Calculated properties

| formula | symmetry | case | functional | remark | nearest-neighbor distance of Mn on the site nearest the fault plane [Å] | d$_{NN}$(Mn) far from the fault [Å] |
|---|---|---|---|---|---|---|
| Ti | P6$_3$/mmc | Mn substituting for Ti at the unstable stacking fault for 1/3[$\bar{1}$2$\bar{1}$0] slip on (10$\bar{1}$0) | r2SCAN | this method probably overstates the magnetism | 2.653 | 2.838 |